DFT results

At the PET-OMat-S (machine-learned potential) level, LiAuCl₂ (P3m1) shows a volume of 23.7 Å³ per atom.
At the DFT (PBEsol) level, AlB2-type TaB₂ (P6/mmm) ([112̄0], [11̄00] shear strain component = +1.12%) shows a mean density of states in a window of roughly ±0.2 eV centred on EF of 0.340 states/eV per atom and an average band velocity magnitude at EF of 8.595 10⁵ m/s.
At the SevenNet-0 (machine-learned potential) level, YLuSc₂O₆ (P6̄m2) shows an arithmetic mean of the Voigt and Reuss shear moduli of 66.82 GPa, a polycrystalline Young's modulus (Hill) of 175.2 GPa, a stiffness matrix element C11 of 254.6 GPa, a stiffness matrix element C12 of 134.6 GPa, a stiffness matrix element C13 of 104.6 GPa and a stiffness matrix element C33 of 208.7 GPa.
In the lab, LiF (Fm-3m) shows a Poisson's ratio of 0.225, a longitudinal speed of sound of 7.2 km/s (298 K), a transverse speed of sound of 4.308 km/s (rock salt, 298 K, adiabatic, Hill average from single-crystal constants, ultrasonic pulse) and a Debye temperature of 735 K (cubic). At the PBE+D4 level, LiF (Fm3̄m) shows a Poisson's ratio νH in the Hill approximation of 0.217, a longitudinal sound speed in the polycrystalline material of 7.263 km/s, a vt (polycrystal) of 4.366 km/s and a Debye temperature ΘD from the average sound velocity of 711.2 K.
At the HSE06@PBE level, ordered WS₁.₅Se₀.₅ (P3m1) shows a theoretical smallest direct gap of 2.003 eV.
Experiment gives GaN (hexagonal, P63mc) at ambient pressure a band gap of 3.44 eV (298 K). According to r²SCAN+rVV10, GaN (Fmm2) (at 1.5 gigapascals) has a theoretical band gap of 1.27 eV.
At the SevenNet-l3i5 (machine-learned potential) level, AgAsO3 (R3m) shows an E_form of -0.51 eV/atom.
At the PET-MAD-S 1.6 (machine-learned potential) level, InGa₂B₃As₂P₄ (P1) (remark: without LO-TO splitting) shows a top zone-centre optical mode of 691 1/cm.